Computed values

Compound & System & Method & Remark & Energy change on moving the solute from a substitutional site in bulk Ru to the segregation site [eV] \\
\hline
Mn at the [1-210](10-12) STGB in hcp Ru (tilt axis [1-210], boundary plane (10-12)) & on a Ru site at a distance of 1.9 Å from the grain boundary plane, 1 solute atom per 0.69 nm² of boundary & DFT-r2SCAN & this method missed its lab check & -0.15 \\